| crystal | symmetry | system | functional | result |
|---|---|---|---|---|
| ZrCo2Si2 | #139 | - | PBEsol+DMFT | maximum dynamically screened moment of a d shell in the paramagnetic state 0.122 Bohr magnetons; largest instantaneous d-shell magnetic moment 1.353 Bohr magnetons; effective mass enhancement 1.233 |
| Co3PdMn4 | #229 | - | PBEsol+DMFT | maximum dynamically screened moment of a d shell in the paramagnetic state 3.547 Bohr magnetons; largest instantaneous d-shell magnetic moment 3.702 Bohr magnetons |
| AlCoB | #129 | - | PBEsol+DMFT | maximum dynamically screened moment of a d shell in the paramagnetic state 0.077 Bohr magnetons; largest instantaneous d-shell magnetic moment 1.367 Bohr magnetons; effective mass enhancement 1.157 |
| Ag2TiCrS4 | #10 | - | PBEsol+DMFT | maximum dynamically screened moment of a d shell in the paramagnetic state 3.002 Bohr magnetons; largest instantaneous d-shell magnetic moment 3.255 Bohr magnetons |
| TiPtPdZn | #119 | - | PBEsol+DMFT | maximum dynamically screened moment of a d shell in the paramagnetic state 0.168 Bohr magnetons; largest instantaneous d-shell magnetic moment 1.616 Bohr magnetons; effective mass enhancement 1.137 |
| Sc2VC2 | #15 | - | PBEsol+DMFT | maximum dynamically screened moment of a d shell in the paramagnetic state 0.112 Bohr magnetons; largest instantaneous d-shell magnetic moment 1.725 Bohr magnetons; effective mass enhancement 1.061 |
| NiWTe | P3m1 | - | PBEsol+DMFT | maximum dynamically screened moment of a d shell in the paramagnetic state 0.101 Bohr magnetons; largest instantaneous d-shell magnetic moment 1.040 Bohr magnetons; effective mass enhancement 1.188 |
| Fe2Pd4CuPt | Cmmm | at 4 GPa | PBEsol+DMFT | maximum dynamically screened moment of a d shell in the paramagnetic state 2.972 Bohr magnetons; largest instantaneous d-shell magnetic moment 3.079 Bohr magnetons |
| Ta5Fe | P4/mmm | +2.4% biaxial strain in the (100) plane | PBEsol+DMFT | maximum dynamically screened moment of a d shell in the paramagnetic state 0.475 Bohr magnetons; largest instantaneous d-shell magnetic moment 1.837 Bohr magnetons; effective mass enhancement 1.201 |
| Heusler FeCo2Sn | Fm-3m | - | PBEsol+DMFT | maximum dynamically screened moment of a d shell in the paramagnetic state 2.641 Bohr magnetons; largest instantaneous d-shell magnetic moment 2.809 Bohr magnetons |
| ZrPdSn | #216 | - | PBEsol+DMFT | maximum dynamically screened moment of a d shell in the paramagnetic state 0.006 Bohr magnetons; largest instantaneous d-shell magnetic moment 0.806 Bohr magnetons |
| Hf2Co3Al | #65 | - | PBEsol+DMFT | maximum dynamically screened moment of a d shell in the paramagnetic state 0.422 Bohr magnetons; largest instantaneous d-shell magnetic moment 1.462 Bohr magnetons; effective mass enhancement 1.651 |
| Mn2GaSi | #123 | - | PBEsol+DMFT | maximum dynamically screened moment of a d shell in the paramagnetic state 1.795 Bohr magnetons; largest instantaneous d-shell magnetic moment 2.491 Bohr magnetons |
| ordered Hf0.25Zr0.5Ti0.25N | #47 | - | PBEsol+DMFT | maximum dynamically screened moment of a d shell in the paramagnetic state 0.169 Bohr magnetons; largest instantaneous d-shell magnetic moment 1.467 Bohr magnetons; effective mass enhancement 1.121 |
| paramontroseite VO2 | - | +2% biaxial strain in the (001) plane | PBEsol+DMFT | maximum dynamically screened moment of a d shell in the paramagnetic state 0.753 Bohr magnetons; largest instantaneous d-shell magnetic moment 1.584 Bohr magnetons; effective mass enhancement 2.250 |
| La2NiPtBi2 | P-4m2 | - | PBEsol+DMFT | maximum dynamically screened moment of a d shell in the paramagnetic state 0.000 Bohr magnetons; largest instantaneous d-shell magnetic moment 0.959 Bohr magnetons |